When GaAl2P3 in P3m1 is calculated with PBE, the theoretical smallest direct gap is 1.989 eV.
We ran vdW-DF2 on a nanosheet of Al2TeSe (remark: doubtful) and found that its ionization energy is 5.13 eV.